First-principles data

Crystal & Space group & Theory & Result \\
\hline
Cs3Sr(AsO4)2 & C2/m & r²SCAN & conduction-band effective mass at 2° from [101] 1.9 m₀; effective mass of electrons along the crystallographic b axis 26 m₀; conduction-band effective mass at 19° from [10−1] 29 m₀ \\
Bi2NiTcO6 & P2_1/c & r2SCAN+U & effective electron mass at 15° to the a* axis 0.59 m₀; effective mass of electrons along the crystallographic b axis 0.80 m₀; electron effective mass at 15° from the c axis 1.1 m₀ \\
SnW(PO4)2 & C2/m & r2SCAN+U & me* (⊥ bc) 13 m₀; effective mass of electrons along the crystallographic b axis 30 m₀ \\
C22H14N8O14 & P-1 & r2SCAN+rVV10 & effective electron mass along a direction 11° from [010] 5.6 m₀; me* at 6° from the ab-plane normal 16 m₀; electron effective mass in a direction tilted 4 degrees from the a axis 35 m₀ \\
Hg2CdF8 & P-1 & r2SCAN+rVV10 & effective electron mass along a direction 5° from [010] 1.8 m₀; electron effective mass at 13° from the c axis 5.8 m₀; effective electron mass at 4° to the a* axis 29 m₀ \\
V3P6O20 & C222_1 & r2SCAN+U & electron effective mass along [100] 26 m₀ \\
Ca2LaAgTe4 & P2/m & r2SCAN+rVV10 & effective mass of electrons in the [101] direction 0.30 m₀; effective mass of electrons along the crystallographic b axis 0.31 m₀; effective mass of electrons in the [10−1] direction 7.5 m₀ \\
K3CrH7 & Fmm2 & r²SCAN & electron effective mass along [001] 1.1 m₀; effective mass of electrons along the crystallographic b axis 1.2 m₀; electron effective mass along [100] 4.6 m₀ \\
Ti3IBr7 & P1 & r2SCAN+U+rVV10 & conduction-band effective mass at 3° from [011] 12 m₀ \\
CoMnWO6 & P-31c & r2SCAN+U & conduction-band effective mass parallel to the ab plane 2.0 m₀; electron effective mass along [001] 6.3 m₀ \\
Ac2H2SeS & P-3m1 & r²SCAN & conduction-band effective mass parallel to the ab plane 0.38 m₀; electron effective mass along [001] 0.43 m₀ \\
KTe2O6 & C2/m & r²SCAN & electron effective mass in a direction tilted 6 degrees from the a axis 0.92 m₀; effective mass of electrons along the crystallographic b axis 1.2 m₀; me* at 6° from the ab-plane normal 1.9 m₀ \\
NaTlNpS3 & P21/m & r2SCAN+rVV10 & effective mass of electrons along the crystallographic b axis 3.5 m₀; me* (⊥ bc) 19 m₀ \\
NaGaPH & P3m1 & r²SCAN & conduction-band effective mass parallel to the ab plane 0.27 m₀; electron effective mass along [001] 0.55 m₀ \\
FrAlPo2 & C2/c & r2SCAN+rVV10 & effective mass of electrons along the ab-plane normal 0.31 m₀; electron effective mass along [100] 0.42 m₀; effective mass of electrons along the crystallographic b axis 0.86 m₀ \\
BiSc3(BO3)4 & R32 & r²SCAN & conduction-band effective mass parallel to the ab plane 2.1 m₀; electron effective mass along [001] 1.4 m₀ \\
Sr2AgN & R3m & r2SCAN+rVV10 & conduction-band effective mass parallel to the ab plane 0.29 m₀; electron effective mass along [001] 0.16 m₀ \\
CaO2 & Immm & r²SCAN & effective mass of electrons along the crystallographic b axis 0.31 m₀; electron effective mass along [100] 0.99 m₀; electron effective mass along [001] 4.9 m₀ \\
Li2O2 & P4_2/mnm & r²SCAN & conduction-band effective mass parallel to the ab plane 1.0 m₀; electron effective mass along [001] 2.1 m₀ \\
Tl2CeCu2Se4 & C2/m & r2SCAN+rVV10 & effective mass of electrons along the crystallographic b axis 10 m₀ \\
K5H3Cl2 & C2/m & r2SCAN+rVV10 & electron effective mass in a direction tilted 17 degrees from the a axis 0.50 m₀; effective mass of electrons along the crystallographic b axis 0.65 m₀; me* at 17° from the ab-plane normal 1.9 m₀ \\
SrCaMgSbP & Cmc2_1 & r2SCAN+rVV10 & electron effective mass along [100] 0.17 m₀; electron effective mass along [001] 1.0 m₀; effective mass of electrons along the crystallographic b axis 1.2 m₀ \\
C12H2F8N2S4 & P21/c & r2SCAN+rVV10 & effective mass of electrons along the crystallographic b axis 6.4 m₀; electron effective mass at 15° from the c axis 7.9 m₀; effective electron mass at 15° to the a* axis 27 m₀ \\
CuMgCl4 & P2_1/c & r2SCAN+rVV10 & effective electron mass at 29° to the a* axis 14 m₀; effective mass of electrons along the crystallographic b axis 28 m₀ \\
RbNb3O8 & Pmmn & r²SCAN & electron effective mass along [100] 0.59 m₀; effective mass of electrons along the crystallographic b axis 0.86 m₀ \\
SrSiN2 & I-42d & r²SCAN & conduction-band effective mass parallel to the ab plane 1.5 m₀; electron effective mass along [001] 1.1 m₀ \\
C8H2O3Br2 & P-1 & r2SCAN+rVV10 & conduction-band effective mass at 10° from [111] 2.7 m₀; conduction-band effective mass at 10° from [1−10] 11 m₀; conduction-band effective mass at 12° from [11−1] 18 m₀ \\
RaSrAl4O8 & Imm2 & r²SCAN & electron effective mass along [001] 0.39 m₀; effective mass of electrons along the crystallographic b axis 0.39 m₀; electron effective mass along [100] 0.42 m₀ \\
Na4La3BiS8 & R-3m & r2SCAN+rVV10 & conduction-band effective mass parallel to the ab plane 0.58 m₀; electron effective mass along [001] 1.0 m₀ \\
CsLi2TeCl & I4mm & r2SCAN+rVV10 & conduction-band effective mass parallel to the ab plane 0.45 m₀; electron effective mass along [001] 0.58 m₀ \\
Na8As2Se & C2/m & r2SCAN+rVV10 & conduction-band effective mass at 22° from [10−1] 0.13 m₀; electron effective mass perpendicular to that direction 0.14 m₀ \\
NbP3O9 & Cc & r²SCAN & effective electron mass at 6° to the a* axis 5.3 m₀; electron effective mass at 6° from the c axis 40 m₀ \\